Computed values

When an O atom (neighbours Ga at 1.88 Å (which has 4 O), Zn at 1.98 Å (4 O), Zn at 2.05 Å (3 O), In at 2.42 Å (5 O); 2.87 Å from the defect) at an O vacancy (charge +1; the missing O was bonded to 1 In and 3 Zn; nearest metals Zn at 1.9 Å, Zn at 2.1 Å, In at 2.1 Å, Zn at 2.5 Å and Ga at 3.3 Å) in amorphous InGaZnO4 is calculated with r²SCAN (remark: not checked against measurements; a learned potential made the glass; it may ionize in a larger cell; this form is never the stable one in HSE06), the isotropic ¹⁷O hyperfine constant a_iso is -138 MHz, the ¹⁷O hyperfine tensor eigenvalue closest to zero is -130 MHz, the intermediate-magnitude principal value of the ¹⁷O hyperfine tensor is -130 MHz and the ¹⁷O hyperfine coupling A_zz (largest-magnitude principal value) is -154 MHz. We ran r²SCAN on an O atom (neighbours Ga at 2.06 Å (which has 4 O), In at 2.09 Å (4 O), In at 2.20 Å (6 O), In at 2.63 Å (6 O); 2.82 Å from the defect) at an O vacancy (charge +1; the missing O was bonded to 3 In and 1 Ga; nearest metals Ga at 1.7 Å, In at 1.9 Å, In at 2.4 Å, In at 3.2 Å and Ga at 3.4 Å) in In-Ga-O in the amorphous phase (In:Ga at. ratio 3:1) (remark: not checked against measurements; a learned potential made the glass; it may ionize in a larger cell; this form is never the stable one in HSE06) and found that its isotropic ¹⁷O hyperfine constant a_iso is -125 MHz, its ¹⁷O hyperfine tensor eigenvalue closest to zero is -112 MHz, its intermediate-magnitude principal value of the ¹⁷O hyperfine tensor is -113 MHz and its ¹⁷O hyperfine coupling A_zz (largest-magnitude principal value) is -150 MHz. We ran HSE06 on r²SCAN geometries on an O atom (neighbours Ga at 1.95 Å (which has 3 O), Ga at 1.96 Å (4 O), In at 2.20 Å (5 O), Zn at 2.20 Å (5 O); 2.54 Å from the defect) at an O vacancy (charge +1; the missing O was bonded to 1 In, 2 Ga and 1 Zn; nearest metals Ga at 1.7 Å, Zn at 2.0 Å, Ga at 2.3 Å, In at 2.4 Å and Ga at 3.5 Å) in amorphous In-Ga-Zn oxide (In:Ga:Zn = 1:4:1) (remark: not checked against measurements; a learned potential made the glass; this form is never the stable one in HSE06) and found that its isotropic ¹⁷O hyperfine constant a_iso is -55.1 MHz, its ¹⁷O hyperfine tensor eigenvalue closest to zero is -43.4 MHz, its intermediate-magnitude principal value of the ¹⁷O hyperfine tensor is -43.7 MHz and its ¹⁷O hyperfine coupling A_zz (largest-magnitude principal value) is -78.2 MHz. When an O atom (neighbours Ga at 1.79 Å (which has 4 O), In at 2.10 Å (5 O), In at 2.10 Å (5 O); 2.12 Å from the defect) at an O vacancy (charge +1; the missing O was bonded to 2 In, 1 Ga and 1 Zn; nearest metals Zn at 1.9 Å, In at 2.2 Å, Ga at 2.4 Å, In at 2.6 Å and Zn at 3.1 Å) in a-In–Ga–Zn–O with cation ratio In:Ga:Zn = 2:1:2 is calculated with LAK on r²SCAN geometries (remark: not checked against measurements; a learned potential made the glass; it may ionize in a larger cell; this form is never the stable one in HSE06), the isotropic ¹⁷O hyperfine constant a_iso is -48.8 MHz, the ¹⁷O hyperfine tensor eigenvalue closest to zero is -42.1 MHz, the intermediate-magnitude principal value of the ¹⁷O hyperfine tensor is -42.4 MHz and the ¹⁷O hyperfine coupling A_zz (largest-magnitude principal value) is -61.9 MHz. We ran LAK on r²SCAN geometries on an O atom (neighbours Ga at 1.91 Å (which has 5 O), Ga at 1.93 Å (4 O), Ga at 1.94 Å (3 O); 2.9 Å from the defect) at an O vacancy holding one H (charge 0; as H on metal; the missing O was bonded to 3 Ga; nearest metals Ga at 1.7 Å, Ga at 2.0 Å, Ga at 2.2 Å, Ga at 3.0 Å and Ga at 3.4 Å) in a-Ga2O3 (remark: not checked against measurements; a learned potential made the glass; this form is never the stable one in HSE06) and found that its isotropic ¹⁷O hyperfine constant a_iso is -104 MHz, its ¹⁷O hyperfine tensor eigenvalue closest to zero is -95.0 MHz, its intermediate-magnitude principal value of the ¹⁷O hyperfine tensor is -95.0 MHz and its ¹⁷O hyperfine coupling A_zz (largest-magnitude principal value) is -121 MHz. We ran HSE06 on r²SCAN geometries on an O atom (neighbours Zn at 1.91 Å (which has 4 O), Zn at 1.96 Å (4 O), Zn at 2.01 Å (4 O), Zn at 2.02 Å (4 O); 3.06 Å from the defect) at an O vacancy (charge +1; the missing O was bonded to 4 Zn; nearest metals Zn at 2.0 Å, Zn at 2.0 Å, Zn at 2.1 Å, Zn at 2.2 Å and Zn at 2.8 Å) in amorphous Ga-Zn oxide (Ga:Zn = 1:5) (remark: not checked against measurements; a learned potential made the glass; it may ionize in a larger cell; this form is never the stable one in HSE06) and found that its isotropic ¹⁷O hyperfine constant a_iso is -55.7 MHz, its ¹⁷O hyperfine tensor eigenvalue closest to zero is -49.2 MHz, its intermediate-magnitude principal value of the ¹⁷O hyperfine tensor is -49.3 MHz and its ¹⁷O hyperfine coupling A_zz (largest-magnitude principal value) is -68.7 MHz. When an O atom (neighbours Ga at 1.77 Å (which has 3 O), Zn at 1.96 Å (5 O), Zn at 1.99 Å (4 O); 2.62 Å from the defect) at an O vacancy holding two H (charge +1; as two H on metals; the missing O was bonded to 2 Ga and 1 Zn; nearest metals Zn at 1.8 Å, Ga at 1.9 Å, Ga at 2.2 Å, Ga at 3.0 Å and Ga at 3.3 Å) in Ga-Zn-O in the amorphous phase (Ga:Zn at. ratio 2:1) is calculated with r²SCAN (remark: a learned potential made the glass; the structure isn't a minimum in HSE06; this form is never the stable one in HSE06), the isotropic ¹⁷O hyperfine constant a_iso is -15.2 MHz, the ¹⁷O hyperfine tensor eigenvalue closest to zero is 1.8 MHz, the intermediate-magnitude principal value of the ¹⁷O hyperfine tensor is 2.1 MHz and the ¹⁷O hyperfine coupling A_zz (largest-magnitude principal value) is -49.5 MHz. We ran HSE06 on r²SCAN geometries on an O atom (neighbours Zn at 1.91 Å (which has 4 O), Zn at 1.91 Å (4 O), In at 2.07 Å (6 O); H at 2.29 Å; 2.29 Å from the defect) at interstitial H (charge 0; as H on metal; nearest metals Zn at 1.8 Å, In at 2.0 Å, Zn at 2.8 Å, Zn at 2.9 Å and Zn at 3.0 Å) in In-Zn-O in the amorphous phase (In:Zn at. ratio 1:5) (remark: a learned potential made the glass; the structure isn't a minimum in HSE06; this form is never the stable one in HSE06) and found that its isotropic ¹⁷O hyperfine constant a_iso is -36.5 MHz, its ¹⁷O hyperfine tensor eigenvalue closest to zero is -12.6 MHz, its intermediate-magnitude principal value of the ¹⁷O hyperfine tensor is -13.0 MHz and its ¹⁷O hyperfine coupling A_zz (largest-magnitude principal value) is -83.9 MHz. We ran r²SCAN on an O atom (neighbours Ga at 1.83 Å (which has 3 O), In at 2.16 Å (5 O), In at 2.21 Å (6 O); 2.78 Å from the defect) at an O vacancy (charge +1; the missing O was bonded to 1 In, 1 Ga and 1 Zn; nearest metals Ga at 1.9 Å, In at 2.1 Å, Zn at 2.1 Å, Zn at 3.4 Å and Ga at 3.5 Å) in a-In–Ga–Zn–O with cation ratio In:Ga:Zn = 1:2:1 (remark: not checked against measurements; a learned potential made the glass; this form is never the stable one in HSE06) and found that its isotropic ¹⁷O hyperfine constant a_iso is -67.0 MHz, its ¹⁷O hyperfine tensor eigenvalue closest to zero is -48.0 MHz, its intermediate-magnitude principal value of the ¹⁷O hyperfine tensor is -49.0 MHz and its ¹⁷O hyperfine coupling A_zz (largest-magnitude principal value) is -104 MHz. When an O atom (neighbours Zn at 1.93 Å (which has 4 O), In at 2.06 Å (3 O), In at 2.17 Å (5 O); 3.54 Å from the defect) at an O vacancy (charge +1; the missing O was bonded to 3 In; nearest metals In at 1.9 Å, In at 2.1 Å, In at 2.7 Å, Zn at 3.0 Å and Zn at 3.3 Å) in In-Zn-O in the amorphous phase (In:Zn at. ratio 1:1) is calculated with HSE06 on r²SCAN geometries (remark: not checked against measurements; a learned potential made the glass; this form is never the stable one in HSE06), the isotropic ¹⁷O hyperfine constant a_iso is -22.9 MHz, the ¹⁷O hyperfine tensor eigenvalue closest to zero is -8.9 MHz, the intermediate-magnitude principal value of the ¹⁷O hyperfine tensor is -9.3 MHz and the ¹⁷O hyperfine coupling A_zz (largest-magnitude principal value) is -50.5 MHz. We ran LAK on r²SCAN geometries on an O atom (neighbours Ga at 1.87 Å (which has 4 O), Zn at 2.01 Å (4 O), Zn at 2.03 Å (5 O), Zn at 2.36 Å (4 O); 2.66 Å from the defect) at interstitial H (charge 0; as H on metal; nearest metals Zn at 1.6 Å, Zn at 1.7 Å, Ga at 2.6 Å, Zn at 2.7 Å and Zn at 2.9 Å) in Ga-Zn-O in the amorphous phase (Ga:Zn at. ratio 1:2) (remark: a learned potential made the glass; the structure isn't a minimum in HSE06; this form is never the stable one in HSE06) and found that its isotropic ¹⁷O hyperfine constant a_iso is -21.4 MHz, its ¹⁷O hyperfine tensor eigenvalue closest to zero is -8.3 MHz, its intermediate-magnitude principal value of the ¹⁷O hyperfine tensor is -8.5 MHz and its ¹⁷O hyperfine coupling A_zz (largest-magnitude principal value) is -47.2 MHz. When an O atom (neighbours Ga at 1.81 Å (which has 4 O), Zn at 2.03 Å (4 O), In at 2.13 Å (4 O), Zn at 2.37 Å (4 O); 3.45 Å from the defect) at an O vacancy (charge +1; the missing O was bonded to 2 In and 1 Zn; nearest metals In at 2.1 Å, In at 2.3 Å, Zn at 2.3 Å, In at 3.0 Å and In at 3.2 Å) in a-In–Ga–Zn–O with cation ratio In:Ga:Zn = 2:1:3 is calculated with r²SCAN (remark: not checked against measurements; a learned potential made the glass; this form is never the stable one in HSE06), the isotropic ¹⁷O hyperfine constant a_iso is -47.2 MHz, the ¹⁷O hyperfine tensor eigenvalue closest to zero is -38.1 MHz, the intermediate-magnitude principal value of the ¹⁷O hyperfine tensor is -38.1 MHz and the ¹⁷O hyperfine coupling A_zz (largest-magnitude principal value) is -65.6 MHz. We ran HSE06 on r²SCAN geometries on an O atom (neighbours Ga at 1.90 Å (which has 3 O), Zn at 1.93 Å (4 O), Zn at 1.99 Å (4 O), Zn at 2.28 Å (5 O); 2.73 Å from the defect) at an O vacancy (charge +1; the missing O was bonded to 2 Ga and 1 Zn; nearest metals Ga at 1.8 Å, Zn at 2.2 Å, Ga at 2.3 Å, Zn at 3.1 Å and Ga at 3.1 Å) in a-In–Ga–Zn–O with cation ratio In:Ga:Zn = 1:3:6 (remark: not checked against measurements; a learned potential made the glass; it may ionize in a larger cell; this form is never the stable one in HSE06) and found that its isotropic ¹⁷O hyperfine constant a_iso is -81.0 MHz, its ¹⁷O hyperfine tensor eigenvalue closest to zero is -69.0 MHz, its intermediate-magnitude principal value of the ¹⁷O hyperfine tensor is -70.0 MHz and its ¹⁷O hyperfine coupling A_zz (largest-magnitude principal value) is -103 MHz. When an O atom (neighbours Zn at 1.95 Å (which has 4 O), In at 2.16 Å (5 O), In at 2.17 Å (5 O); 3.26 Å from the defect) at an O vacancy holding one H (charge 0; as H on metal; the missing O was bonded to 1 In, 1 Ga and 2 Zn; nearest metals In at 2.0 Å, In at 2.0 Å, Zn at 2.1 Å, Ga at 2.6 Å and Zn at 3.3 Å) in a-In–Ga–Zn–O with cation ratio In:Ga:Zn = 1:1:2 is calculated with HSE06 on r²SCAN geometries (remark: not checked against measurements; a learned potential made the glass; it may ionize in a larger cell; this form is never the stable one in HSE06), the isotropic ¹⁷O hyperfine constant a_iso is -89.0 MHz, the ¹⁷O hyperfine tensor eigenvalue closest to zero is -81.0 MHz, the intermediate-magnitude principal value of the ¹⁷O hyperfine tensor is -81.0 MHz and the ¹⁷O hyperfine coupling A_zz (largest-magnitude principal value) is -106 MHz. When an O atom (neighbours Ga at 1.88 Å (which has 3 O), Ga at 1.91 Å (4 O), Zn at 2.11 Å (4 O); 2.83 Å from the defect) at an O vacancy holding one H (charge 0; as H on metal; the missing O was bonded to 1 Ga and 3 Zn; nearest metals Zn at 2.0 Å, Zn at 2.0 Å, Ga at 2.0 Å, Zn at 2.1 Å and Zn at 3.6 Å) in amorphous Ga-Zn oxide (Ga:Zn = 1:1) is calculated with r²SCAN (remark: not checked against measurements; a learned potential made the glass; this form is never the stable one in HSE06), the isotropic ¹⁷O hyperfine constant a_iso is -99.0 MHz, the ¹⁷O hyperfine tensor eigenvalue closest to zero is -81.0 MHz, the intermediate-magnitude principal value of the ¹⁷O hyperfine tensor is -82.0 MHz and the ¹⁷O hyperfine coupling A_zz (largest-magnitude principal value) is -134 MHz. We ran r²SCAN on an O atom (neighbours Ga at 1.87 Å (which has 4 O), Ga at 1.88 Å (4 O), Zn at 2.03 Å (4 O); 2.4 Å from the defect) at interstitial H (charge 0; as H on metal; nearest metals Zn at 1.8 Å, Ga at 2.2 Å, In at 2.5 Å, Ga at 3.2 Å and Ga at 3.4 Å) in a-In–Ga–Zn–O with cation ratio In:Ga:Zn = 2:3:1 (remark: a learned potential made the glass; the structure isn't a minimum in HSE06; this form is never the stable one in HSE06) and found that its isotropic ¹⁷O hyperfine constant a_iso is -23.3 MHz, its ¹⁷O hyperfine tensor eigenvalue closest to zero is -13.7 MHz, its intermediate-magnitude principal value of the ¹⁷O hyperfine tensor is -14.3 MHz and its ¹⁷O hyperfine coupling A_zz (largest-magnitude principal value) is -41.9 MHz. When an O atom (neighbours Ga at 1.86 Å (which has 4 O), Ga at 1.98 Å (5 O), Ga at 2.04 Å (5 O), Ga at 2.28 Å (4 O); 4.73 Å from the defect) at an O vacancy (charge +1; the missing O was bonded to 2 Ga and 1 Zn; nearest metals Ga at 1.7 Å, Ga at 2.5 Å, Zn at 2.8 Å, Ga at 3.4 Å and Ga at 3.6 Å) in Ga-Zn-O in the amorphous phase (Ga:Zn at. ratio 5:1) is calculated with LAK on r²SCAN geometries (remark: not checked against measurements; a learned potential made the glass; it may ionize in a larger cell; this form is never the stable one in HSE06), the isotropic ¹⁷O hyperfine constant a_iso is -89.0 MHz, the ¹⁷O hyperfine tensor eigenvalue closest to zero is -81.0 MHz, the intermediate-magnitude principal value of the ¹⁷O hyperfine tensor is -81.0 MHz and the ¹⁷O hyperfine coupling A_zz (largest-magnitude principal value) is -107 MHz. When an O atom (neighbours Zn at 2.00 Å (which has 4 O), Zn at 2.07 Å (4 O), In at 2.09 Å (5 O), In at 2.19 Å (6 O); 3.06 Å from the defect) at an O vacancy (charge +1; the missing O was bonded to 1 In, 1 Ga and 1 Zn; nearest metals In at 1.9 Å, Zn at 2.2 Å, Ga at 2.8 Å, Zn at 3.1 Å and Zn at 3.3 Å) in amorphous In-Ga-Zn oxide (In:Ga:Zn = 1:1:4) is calculated with r²SCAN (remark: not checked against measurements; a learned potential made the glass; it may ionize in a larger cell; this form is never the stable one in HSE06), the isotropic ¹⁷O hyperfine constant a_iso is -59.9 MHz, the ¹⁷O hyperfine tensor eigenvalue closest to zero is -50.9 MHz, the intermediate-magnitude principal value of the ¹⁷O hyperfine tensor is -51.1 MHz and the ¹⁷O hyperfine coupling A_zz (largest-magnitude principal value) is -77.7 MHz. We ran r²SCAN on an O atom (neighbours Zn at 1.89 Å (which has 3 O), Zn at 1.99 Å (3 O), Zn at 2.03 Å (4 O), Zn at 2.31 Å (5 O), In at 2.64 Å (6 O); 2.53 Å from the defect) at an O vacancy (charge +1; the missing O was bonded to 3 Zn; nearest metals Zn at 1.7 Å, Zn at 1.8 Å, Zn at 2.1 Å, Zn at 2.9 Å and Zn at 3.2 Å) in In-Zn-O in the amorphous phase (In:Zn at. ratio 1:2) (remark: not checked against measurements; a learned potential made the glass; it may ionize in a larger cell; this form is never the stable one in HSE06) and found that its isotropic ¹⁷O hyperfine constant a_iso is -39.2 MHz, its ¹⁷O hyperfine tensor eigenvalue closest to zero is -27.9 MHz, its intermediate-magnitude principal value of the ¹⁷O hyperfine tensor is -28.1 MHz and its ¹⁷O hyperfine coupling A_zz (largest-magnitude principal value) is -61.7 MHz. When an O atom (neighbours Ga at 1.92 Å (which has 5 O), In at 2.12 Å (5 O), In at 2.21 Å (6 O), In at 2.44 Å (4 O); 2.79 Å from the defect) at an O vacancy (charge +1; the missing O was bonded to 2 In and 1 Ga; nearest metals In at 2.1 Å, In at 2.3 Å, Ga at 3.3 Å, In at 3.4 Å and In at 3.6 Å) in In-Ga-O in the amorphous phase (In:Ga at. ratio 1:1) is calculated with LAK on r²SCAN geometries (remark: not checked against measurements; a learned potential made the glass; it may ionize in a larger cell; this form is never the stable one in HSE06), the isotropic ¹⁷O hyperfine constant a_iso is -141 MHz, the ¹⁷O hyperfine tensor eigenvalue closest to zero is -132 MHz, the intermediate-magnitude principal value of the ¹⁷O hyperfine tensor is -133 MHz and the ¹⁷O hyperfine coupling A_zz (largest-magnitude principal value) is -157 MHz. We ran r²SCAN on an O atom (neighbours Ga at 1.80 Å (which has 4 O), Zn at 1.94 Å (5 O), Zn at 1.95 Å (4 O); 2.33 Å from the defect) at interstitial H (charge 0; as H on metal; nearest metals Zn at 1.9 Å, Zn at 2.5 Å, Ga at 2.5 Å, Zn at 2.7 Å and Ga at 3.0 Å) in a-In–Ga–Zn–O with cation ratio In:Ga:Zn = 1:3:2 (remark: a learned potential made the glass; the structure isn't a minimum in HSE06; this form is never the stable one in HSE06) and found that its isotropic ¹⁷O hyperfine constant a_iso is -24.9 MHz, its ¹⁷O hyperfine tensor eigenvalue closest to zero is -5.3 MHz, its intermediate-magnitude principal value of the ¹⁷O hyperfine tensor is -5.8 MHz and its ¹⁷O hyperfine coupling A_zz (largest-magnitude principal value) is -63.4 MHz. When an O atom (neighbours Zn at 1.92 Å (which has 4 O), Zn at 2.10 Å (4 O), In at 2.12 Å (5 O), In at 2.29 Å (4 O); 2.8 Å from the defect) at an O vacancy (charge +1; the missing O was bonded to 3 In and 1 Zn; nearest metals In at 1.9 Å, In at 2.1 Å, In at 2.7 Å, Zn at 2.7 Å and In at 3.6 Å) in a-In–Ga–Zn–O with cation ratio In:Ga:Zn = 5:1:3 is calculated with LAK on r²SCAN geometries (remark: not checked against measurements; a learned potential made the glass; it may ionize in a larger cell; this form is never the stable one in HSE06), the isotropic ¹⁷O hyperfine constant a_iso is -50.6 MHz, the ¹⁷O hyperfine tensor eigenvalue closest to zero is -41.5 MHz, the intermediate-magnitude principal value of the ¹⁷O hyperfine tensor is -42.0 MHz and the ¹⁷O hyperfine coupling A_zz (largest-magnitude principal value) is -68.4 MHz. When an O atom (neighbours Ga at 1.83 Å (which has 4 O), In at 2.10 Å (3 O), In at 2.32 Å (5 O); 3.21 Å from the defect) at an O vacancy (charge +1; the missing O was bonded to 2 In and 1 Ga; nearest metals In at 1.5 Å, Ga at 2.6 Å, In at 2.7 Å, Zn at 3.2 Å and In at 4.7 Å) in a-In–Ga–Zn–O with cation ratio In:Ga:Zn = 4:1:1 is calculated with LAK on r²SCAN geometries (remark: not checked against measurements; a learned potential made the glass; this form is never the stable one in HSE06), the isotropic ¹⁷O hyperfine constant a_iso is -43.3 MHz, the ¹⁷O hyperfine tensor eigenvalue closest to zero is -32.4 MHz, the intermediate-magnitude principal value of the ¹⁷O hyperfine tensor is -32.7 MHz and the ¹⁷O hyperfine coupling A_zz (largest-magnitude principal value) is -64.9 MHz.